Computed values

CsGdCdSe3 in Cmcm / LDA / computed least direct gap 1.44 eV; vs lab value: band gap 2.54 eV (single crystal, (001) face)
ZnSe, on the r2SCAN structure / TASK / computed least direct gap 2.80 eV; vs lab value: band gap 2.71 eV (298 K)
Cs₅P₅Se₁₂ in #81 / PBE0 / computed least direct gap 3.24 eV; vs lab value: optical gap 2.17 eV (approximate, absorption edge)
K₂SiO₃ in #14 / PBE+D3 / computed least direct gap 4.00 eV
CuBiOSe in #129, on the r2SCAN structure / r2SCANh / computed least direct gap 1.21 eV
zinc-blende BSb, on the r2SCAN structure / QSGW / computed least direct gap 3.48 eV
Hg₃Cs₂I₈ in #8, on the r2SCAN+rVV10 structure / HISS / computed least direct gap 2.95 eV
CdI2-type TiCl₂ / r2SCAN0 / computed least direct gap 4.23 eV
InNaO₂ in #166 / revPBE+D3 / computed least direct gap 2.23 eV; vs lab value: band gap 3.9 eV (powder)
rock-salt LiI / HSEsol / computed least direct gap 5.35 eV; vs lab value: band gap 5.9 eV
D-type Er₂S₃, on the r2SCAN structure / HSE06 (remark: 4f levels left out) / computed least direct gap 2.30 eV; vs lab value: band gap 2.58 eV (monoclinic, single crystal)
Pb₄B₂O₁₀S in #14, on the r2SCAN structure / r2SCANh / computed least direct gap 4.32 eV; vs lab value: band gap 4.03 eV (monoclinic)
CdNa₂Ge₂Se₆ in #9 / vdW-DF-cx / computed least direct gap 1.38 eV
Os₂Si₃ in #60 / r2SCAN / computed least direct gap 0.96 eV; vs lab value: band gap 2.3 eV (Ru2Si3 type, orthorhombic, 300 K, direct)
pyrite-type RuS₂, on the r2SCAN structure / CAM-B3LYP / computed least direct gap 4.95 eV; vs lab value: smallest direct gap 1.85 eV
Cs2CrO4 in Pnma / HSE06+D3 / computed least direct gap 4.82 eV